Simulation summary

r2SCAN predicts that IrRuP [F-43m, #216] has a width of the hyperbolic range of photon energy of 0.00 eV, a chroma C* of 15, a lightness L* of 74, a redness a* of 15, a yellowness b* of 5 and a least plasma energy over polarisations of 8.24 eV.

r2SCAN predicts that Mo<sub>6</sub>HgS<sub>8</sub> Chevrel phase has a width of the hyperbolic range of photon energy of 0.00 eV, a chroma C* of 3, a lightness L* of 72, a redness a* of 2, a yellowness b* of -2 and a least plasma energy over polarisations of 1.71 eV.

r2SCAN predicts that Sn<sub>5</sub>AgAs<sub>3</sub>P [R3m, #160] has a width of the hyperbolic range of photon energy of 0.00 eV, a chroma C* of 3, a lightness L* of 88, a redness a* of 0.00, a yellowness b* of -3 and a least plasma energy over polarisations of 4.78 eV.

r2SCAN gives Li2PtGe [F-43m] a width of the hyperbolic range of photon energy of 0.00 eV, a chroma C* of 32, a lightness L* of 90, a redness a* of -2, a yellowness b* of 32 and a least plasma energy over polarisations of 7.49 eV.

r2SCAN gives Al<sub>8</sub>Cu<sub>3</sub>Pt [Pm-3m, #221] a width of the hyperbolic range of photon energy of 0.00 eV, a chroma C* of 30, a lightness L* of 70, a redness a* of 29, a yellowness b* of -6 and a least plasma energy over polarisations of 7.24 eV.

r²SCAN+rVV10 gives PtLiSb [F-43m, #216] a width of the hyperbolic range of photon energy of 0.00 eV, a chroma C* of 29, a lightness L* of 90, a redness a* of -2, a yellowness b* of 29 and a least plasma energy over polarisations of 7.25 eV.

r2SCAN predicts that Pd3Ag5Cd8 [Pm-3m] has a width of the hyperbolic range of photon energy of 0.00 eV, a least plasma energy over polarisations of 8.17 eV, a contrast of the reflectance between polarisations at 633 nm of 0 points and a ratio of the second-greatest to the greatest of the three principal plasma energies of 1.

r²SCAN+rVV10 predicts that CuBa [P6<sub>3</sub>/mmc, #194] has a width of the hyperbolic range of photon energy of 0.00 eV, a chroma C* of 16, a lightness L* of 80, a redness a* of 4, a yellowness b* of 16 and a least plasma energy over polarisations of 2.70 eV.

r2SCAN predicts that SnLi [Pmma, #51] has a width of the hyperbolic range of photon energy of 0.17 eV, a chroma C* of 3, a lightness L* of 91, a redness a* of -3, a yellowness b* of 2 and a least plasma energy over polarisations of 4.49 eV.

r2SCAN gives RhNa<sub>3</sub>Si [P4/nmm, #129] a width of the hyperbolic range of photon energy of 0.00 eV, a chroma C* of 9, a lightness L* of 78, a redness a* of 6, a yellowness b* of 7 and a least plasma energy over polarisations of 2.94 eV.

r2SCAN gives NiHf<sub>6</sub>Si<sub>2</sub> [P-62m, #189] a width of the hyperbolic range of photon energy of 0.00 eV, a chroma C* of 3, a lightness L* of 77, a redness a* of 3, a yellowness b* of 0.00 and a least plasma energy over polarisations of 2.16 eV.

r2SCAN gives CuBi [Pmma] a width of the hyperbolic range of photon energy of 0.00 eV, a chroma C* of 2, a lightness L* of 81, a redness a* of 1, a yellowness b* of -2 and a least plasma energy over polarisations of 2.57 eV.

r2SCAN predicts that BiHf [Cmcm, #63] has a width of the hyperbolic range of photon energy of 0.00 eV, a chroma C* of 3, a lightness L* of 76, a redness a* of 0.00, a yellowness b* of 3 and a least plasma energy over polarisations of 1.96 eV.

r2SCAN predicts that Pb<sub>5</sub>Tl<sub>2</sub>Zr<sub>2</sub>C [P-3m1, #164] has a width of the hyperbolic range of photon energy of 0.00 eV, a chroma C* of 3, a lightness L* of 86, a redness a* of 1, a yellowness b* of -3 and a least plasma energy over polarisations of 2.58 eV.

r2SCAN gives Cu<sub>6</sub>BaAs<sub>2</sub> [P4/mmm, #123] a width of the hyperbolic range of photon energy of 0.00 eV, a chroma C* of 7, a lightness L* of 74, a redness a* of -3, a yellowness b* of 7 and a least plasma energy over polarisations of 3.62 eV.

r2SCAN gives TaSnS<sub>2</sub> [P6<sub>3</sub>/mmc, #194] a width of the hyperbolic range of photon energy of 0.66 eV, a chroma C* of 11, a lightness L* of 71, a redness a* of 7, a yellowness b* of 9 and a least plasma energy over polarisations of 2.31 eV.